Simulation summary

When the (110) surface plane of tetragonal Ba2Cd in No. 139 (8.9 Å thin film) is calculated with GGA-PBEsol, the WF is 2.59 eV.

We ran LDA on a sheet of VTe5 and found that its WF is 4.69 eV.

When the (100) surface plane of monoclinic Mo3Al8 in No. 12 (13.5 Å thin film) is calculated with HSE, the WF is 4.01 eV.

We ran r2SCAN+SOC on the (001) surface plane of orthorhombic CuPSe in No. 62 (8.0 Å thin film) and found that its WF is 5.18 eV.

When the (10-10) surface plane of hexagonal ScNi2Sb in No. 194 (3.6 Å thin film) is calculated with r2SCAN+rVV10, the WF is 3.44 eV.

When the (001) surface plane of monoclinic Ca3IrSn3 in No. 12 (14.3 Å thin film) is calculated with HSE, the WF is 3.81 eV.

We ran r²SCAN on the (11-20) surface plane of trigonal Nb3VGa2C2 in No. 156 (4.6 Å thin film) and found that its WF is 3.76 eV.

When the (001) surface of MnRhP in Pnma (7.0 Å film) is calculated with r²SCAN, the WF is 4.34 eV.

We ran HSEsol on the (100) surface plane of monoclinic FePdNi4 in No. 12 (15.1 Å thin film) and found that its WF is 4.24 eV.

When the (100) surface plane of monoclinic RhAgTe4 in No. 10 (20.5 Å thin film) is calculated with r2SCAN+SOC, the WF is 5.10 eV.

We ran MVS on the (11-20) surface of Ti4C2SbP in P-6m2 (7.9 Å film) and found that its WF is 4.11 eV.

When As substituting for S (site 2 of 2) in a sheet of Mo2S2SeTe (25% As) is calculated with rev-vdW-DF2 (remark: doubtful), the WF is 5.28 eV.